{"formula": "luzonite Ga₃AlAs₄", "case": "Au_{Al} defect, atomically ordered alloy", "xc": "r2SCAN meta-GGA", "shortest Au–As separation, defect charge -1 [angstrom]": 2.50, "displacement of Au from the lattice site in charge state -1 [angstrom]": 0.02, "shortest Au–As separation, defect charge -2 [angstrom]": 2.49, "displacement of Au from the lattice site in charge state -2 [angstrom]": 0.02}